Simulation summary

According to DFT (LDA), silicon on the carbon site (SiC) in Zr$_2$ScMgC in P4/mmm (1 out of 6) (remark: doubtful: it includes the strain energy of another functional's geometry) has an energy of substitution of 2.17 eV.
At the BEEF-vdW level, germanium on the gallium site (GeGa) (site 1 of 3) in Ga$_3$In$_3$As$_2$Sb$_4$ in Pmm2 (1 out of 6) (remark: doubtful: it includes the strain energy of another functional's geometry) shows an energy of substitution of 0.73 eV.
According to DFT-HSE06, Co substituting for Ni in Hf2ZrNi in P4/mmm (1 in 8) has an energy of substitution of 0.63 eV.
According to r²SCAN+rVV10, Lu substituting for La in LiLa2FeO6 in R-3 (1 in 8) (remark: not the ground state) has an energy of substitution of 0.90 eV.
At the DFT-PBEsol level, boron on the gallium site (BGa) in zinc-blende gallium phosphide (1 out of 27) shows an energy of substitution of 1.16 eV.
At the DFT-r2SCAN level, germanium on the phosphorus site (GeP) (site 1 of 6) in Al$_3$In$_4$P$_6$Sb in P1 (1 out of 12) shows an energy of substitution of 1.87 eV.
At the DFT (LDA) level, germanium on the gallium site (GeGa) in cadmium gallate (CdGa$_2$O$_4$) in P-42m (1 out of 8) (remark: doubtful: it includes the strain energy of another functional's geometry) shows an energy of substitution of 0.95 eV.
At the DFT-HSE06 level, nickel on the copper site (NiCu) in CuK$_2$P in Cmcm (1 out of 8) shows an energy of substitution of -0.08 eV.
At the DFT-HSE06 level, aluminum on the iron site (AlFe) in Ni$_2$PdFeN in P4/mmm (1 out of 6) (remark: doubtful: it includes the strain energy of another functional's geometry) shows an energy of substitution of -1.08 eV.
According to DFT-HSE06, Zr substituting for Pt in PtS in P42/mmc (1 in 16) (remark: doubtful: it includes the strain energy of another functional's geometry) has an energy of substitution of -0.11 eV.
According to DFT-r2SCAN, zinc on the gold site (ZnAu) in Sn$_3$Cu$_4$Au in Pmm2 (1 out of 4) has an energy of substitution of 0.00 eV.
According to DFT-PBEsol, zirconium on the yttrium site (ZrY) (next to 3 Bi, 2 Ga and 10 Y) in Bi$_3$Ga$_3$Y$_{10}$ in P-62m (1 out of 20) has an energy of substitution of 0.79 eV.
According to DFT-r2SCAN, lead on the copper site (PbCu) in 2H-cuprous aluminate in P6$_3$/mmc (1 out of 8) has an energy of substitution of 1.59 eV.
According to DFT-PBEsol, P substituting for S (next to 5 Cd and 1 Sn) in Cd3SnS4 in P4/mmm (1 in 16) (remark: doubtful) has an energy of substitution of 1.27 eV.
At the DFT-PBEsol level, silicon on the aluminum site (SiAl) in AlZn$_2$AgLa$_4$ in R-3m (1 out of 4) shows an energy of substitution of -0.58 eV.
According to HSE06+D3(BJ), phosphorus on the selenium site (PSe) (site 2 of 3) in Ga$_8$TeSe$_3$S$_4$ in P1 (1 out of 6) (remark: doubtful: it includes the strain energy of another functional's geometry) has an energy of substitution of 1.89 eV.
According to DFT (LDA), selenium on the sulfur site (SeS) in Hg$_2$STe in I-42d (1 out of 8) (remark: doubtful: it includes the strain energy of another functional's geometry) has an energy of substitution of 0.14 eV.
At the MACE-MPA-0 (machine-learned potential) level, antimony on the ruthenium site (SbRu) in Ru$_2$SrBaO$_6$ in I-42m (1 out of 6) shows an energy of substitution of -1.41 eV.
According to MACE-MPA-0 (machine-learned potential), iodine on the sulfur site (IS) in kesterite CZTS (1 out of 16) has an energy of substitution of 0.80 eV.
According to DFT-PBEsol, molybdenum on the tungsten site (MoW) in Al$_2$WTi$_3$ in P4/mmm (1 out of 4) has an energy of substitution of -0.23 eV.
According to PET-MAD-S 1.6 (machine-learned potential), bismuth on the tin site (BiSn) (5-fold site) in Sn$_2$Rh$_2$Sr in Cmme (1 out of 12) has an energy of substitution of 0.58 eV.
According to DFT-HSE06, tin on the antimony site (SnSb) (site 1 of 2) in Al$_5$As$_3$Sb$_2$ in Cm (1 out of 6) (remark: doubtful: it includes the strain energy of another functional's geometry) has an energy of substitution of 1.59 eV.
At the DFT-r2SCAN level, nickel on the palladium site (NiPd) in B20 AlPd (1 out of 16) shows an energy of substitution of 0.77 eV.
At the DFT-PBEsol level, Au substituting for Pt (next to 6 Mg and 3 Sc) in MgScPt in P31m (1 in 18) shows an energy of substitution of 0.81 eV.